Calculated properties

When a polar Pca2_1 Hf$_{0.5}$Zr$_{0.5}$O$_{2}$(001) slab between the (110) faces of two molybdenum electrodes shorted together (8 cation planes, ordered alloy, bcc Mo strained to fit the film, single-domain abrupt model, P vs cubic fluorite, top-interface electrode layer of Ru instead of Mo, P↑ toward the top) is calculated with r²SCAN+rVV10 (remark: not checked against measurements; an electrode reconstructed), the out-of-plane zero-field polarization of the structure at the film center, relative to cubic fluorite is 62.5 μC cm⁻², the electric flux density D at mid-thickness of the film is 64.8 μC cm⁻² and the out-of-plane strain at the film centre with respect to bulk constrained to the same in-plane lattice is -0.4 %. We ran r²SCAN+rVV10 on FE Hf$_{0.5}$Zr$_{0.5}$O$_{2}$(111) (Pca2_1) between (111)-oriented iridium plates with no voltage across them (6 cation planes thick, ordered alloy, fcc Ir strained to fit the film, abrupt single-domain model, polarization counted from cubic fluorite, with 1/2 O removed and 1/2 N added for each outermost cation at its top interface, polarized toward the top interface) (remark: not checked against measurements) and found that its out-of-plane zero-field polarization of the structure at the film center, relative to cubic fluorite is 28.9 μC cm⁻², its electric flux density D at mid-thickness of the film is 27.8 μC cm⁻², its out-of-plane strain at the film centre with respect to bulk constrained to the same in-plane lattice is 0.0 % and its bulk-averaged out-of-plane polar cation–anion offset Δz$_{bulk}$ is 0.17 Å. We ran r²SCAN+rVV10 on a polar Pca2_1 ZrO$_{2}$(001) slab between the (110) faces of two molybdenum electrodes shorted together (N = 8 cation planes, bcc Mo electrodes strained to the film lattice, abrupt monodomain model, P from the cubic (Fm-3m) fluorite reference, top interface modified by −1/2 O and +1/2 N per outermost cation, P toward the top interface) (remark: not checked against measurements) and found that its out-of-plane zero-field polarization of the structure at the film center, relative to cubic fluorite is 45.5 μC cm⁻², its electric flux density D at mid-thickness of the film is 43.5 μC cm⁻², its out-of-plane strain at the film centre with respect to bulk constrained to the same in-plane lattice is 0.2 % and its bulk-averaged out-of-plane polar cation–anion offset Δz$_{bulk}$ is 0.29 Å. We ran r²SCAN+rVV10 on a polar Pca2_1 ZrO$_{2}$(111) slab between the (0001) faces of two ruthenium electrodes shorted together (6 cation planes thick, hcp Ru strained to fit the film, abrupt single-domain model, polarization counted from cubic fluorite, with 1/2 O added for each outermost cation at its top interface, polarized away from the top interface) (remark: not checked against measurements) and found that its out-of-plane zero-field polarization of the structure at the film center, relative to cubic fluorite is 28.9 μC cm⁻², its electric flux density D at mid-thickness of the film is 28.1 μC cm⁻², its out-of-plane strain at the film centre with respect to bulk constrained to the same in-plane lattice is 0.0 % and its bulk-averaged out-of-plane polar cation–anion offset Δz$_{bulk}$ is 0.17 Å.